DFT results

crystal & space group & method & energy of formation [eV/atom] \\
\hline
monoclinic TlAlP$_{2}$O$_{7}$ & P2$_{1}$/c & r²SCAN & -2.50 \\
MgAg7Zn5 & Imm2 & r²SCAN & -0.05 \\
tetragonal ZrRhIrGa & I-4m2 & r²SCAN & -0.90 \\
monoclinic Li$_{3}$Mg$_{2}$SbO$_{6}$ & C2/m & r²SCAN & -2.36 \\
orthorhombic Ca$_{3}$Fe$_{2}$Ge$_{7}$ & Cmmm & r²SCAN & -0.29 \\
K2TlPu3O12 & R-3m & r²SCAN & -2.23 \\
Ni2AlSi & P63/mmc & r²SCAN & -0.58 \\
monoclinic Ce$_{3}$CCl$_{5}$ & C2/c & r²SCAN+U & -2.23 \\
orthorhombic Pd$_{8}$Al$_{2}$Sn & Immm & r²SCAN & -0.60 \\
Ba2InGe & Amm2 & r²SCAN & -0.64 \\
Sc2SeS & P63/mmc & r²SCAN & -2.02 \\
tetragonal K$_{2}$PdH$_{4}$ & I4/mmm & r²SCAN & -0.36 \\